LiOsF₆ (#148) by PET-OMat-S (machine-learned potential) (remark: without LO-TO splitting) → highest phonon wavenumber at q = 0 (without LO–TO splitting) 657 cm^-1